EV93 run on monoclinic NiSi₂Zr₂ [C2/m] finished: density of states within about 0.2 eV of the Fermi energy = 0.591 states/eV per atom
mBEEF run on trigonal HfSe₄Ta [P-3m1], neutral antisite tantalum on the hafnium sublattice, 36-atom cell, μi = μi(pure element) (remark: doubtful: it includes the strain energy of another functional's geometry) finished: E_form = 2.12 eV
r2SCAN+D3(BJ)-ATM run on orthorhombic CuPdSc [Cmcm] finished: volume = 16.1 Å³/atom
r²SCAN run on hexagonal Al₃Cu₂NiZr₃ [P-62m] finished: formation energy per atom = -0.58 eV per atom
SOGGA run on rhombohedral Bi₂SbTe [R-3m], (11-20) slab, 11.5-Å-thick slab (remark: doubtful) finished: density of states within about 0.2 eV of the Fermi energy = 0.243 states/eV per atom
r²SCAN run on monoclinic CuSb₃Sn₂ [Cc] finished: unit-cell edge length a = 7.759 Å, lattice parameter b = 13.42 Å, unit cell dimension c = 7.761 Å
vdW-DF-C09 run on triclinic Ca₂MoN₃ [P-1], (100) slab, 9.8-Å-thick slab (remark: doubtful: it includes the strain energy of another functional's geometry) finished: surface energy = 1.35 J/m²
LDA run on tetragonal Al₂As₂InSb [I-4m2], (100) slab, 6.3-Å-thick slab finished: ionization potential = 5.03 eV